Computed values

| Crystal | Space group | Case | Theory | Result |
|---|---|---|---|---|
| monoclinic Cr2Ag2SbS6 | C2/m | Nb_Cr center, 1 out of 6 | hybrid DFT (HSE06) | computed widest gap near the Fermi level 0.661 eV; computed gap between filled and empty levels 0.661 eV; net spin moment of the cell 14 μB; largest spin moment on one atom 2.926 μB |
| trigonal RaMnTeO6 | P312 | - | DFT (r2SCAN) | largest spin moment on one atom 2.646 μB |